DFT results

Within rev-vdW-DF2, PtAl$_{7}$ in Fm$\bar{3}$m, cubic (remark: doubtful) is found to have a density of states within about 0.2 eV of the Fermi energy of 0.407 states/eV per atom.